Formula  Symmetry  Case  Functional  CBM exchange splitting Δ_ex (G₀W₀/r²SCAN + SOC) [eV]
HgNi3O4  P-3m1  start: r²SCAN  spin-polarised G₀W₀@r2SCAN (with r2SCAN+U's spin-orbit coupling added)  0.00